DFT results

LiCa<sub>3</sub>SbO<sub>6</sub> (No. 167) | DFT-r2SCAN | effective hole mass parallel to the ab plane: 3.5 m0 | hole eff. mass (c direction): 3.4 m0
C12H12NO2P (P21) | r2SCAN+rVV10 | hole effective mass along the b axis: 2.2 m0
cesium silver chromium chloride (CsAgCrCl<sub>6</sub>) (No. 5) | r2SCAN+U+rVV10 | hole effective mass along the b axis: 4.9 m0 | m* of holes at 7° from the a-axis: 26 m0
K<sub>3</sub>SbSe<sub>4</sub> (potassium tetraselenoantimonate) (No. 161) | r2SCAN+rVV10 | effective hole mass parallel to the ab plane: 1.8 m0 | hole eff. mass (c direction): 1.4 m0
Sc2S3 (P-1) | DFT-r2SCAN | hole mass 15° off the (010) normal: 0.55 m0 | m* of holes at 13° from the a-axis: 0.56 m0 | hole effective mass perpendicular to the ab plane: 3.1 m0
C<sub>6</sub>H<sub>13</sub>NO<sub>4</sub> (No. 13) | r2SCAN+rVV10 | hole effective mass along the b axis: 1.6 m0 | hole effective mass at 29° from [101]: 8.1 m0
S<sub>8</sub>O (cyclooctasulfur monoxide) (No. 29) | r2SCAN+rVV10 | hole eff. mass (c direction): 2.9 m0 | hole effective mass along the b axis: 5.0 m0 | a-axis hole mass m<sub>h</sub>,a: 5.9 m0
potassium titanium selenide (K<sub>2</sub>TiSe<sub>3</sub>) (No. 15) | r2SCAN+rVV10 | hole eff. mass (c direction): 0.28 m0 | hole effective mass along the b axis: 3.6 m0 | effective mass of holes normal to the (100) plane: 21 m0
rubidium scandium neptunium telluride (Rb<sub>2</sub>ScNpTe<sub>4</sub>) (No. 10) | r2SCAN+rVV10 | hole effective mass along the b axis: 0.24 m0 | hole effective mass at 3° from [101]: 5.8 m0
rubidium lead zinc chloride (Rb<sub>2</sub>PbZnCl<sub>6</sub>) (No. 148) | r2SCAN+rVV10 | effective hole mass parallel to the ab plane: 0.80 m0 | hole eff. mass (c direction): 0.88 m0
BaCuO2Cl (Cmcm) | DFT-r2SCAN | hole eff. mass (c direction): 1.2 m0 | a-axis hole mass m<sub>h</sub>,a: 3.4 m0 | hole effective mass along the b axis: 14 m0
FeZr3F15 (R-3c) | r2SCAN+U | effective hole mass parallel to the ab plane: 9.8 m0 | hole eff. mass (c direction): 12 m0